| compound | space group | system | functional | electron work function [eV] |
|---|---|---|---|---|
| Sc$_2$ON | No. 141 | (0 0 1) surface | r2SCAN | 1.44 |
| Ti$_4$CuO$_2$ | No. 194 | (10$\bar{1}$0) surface | r2SCAN | 3.63 |
| CsSc$_2$O$_2$N | No. 164 | (0001) surface | r2SCAN+rVV10 | 1.40 |
| AgCdZnTe3 | C2/m | (001) surface | r2SCAN+rVV10 | 6.24 |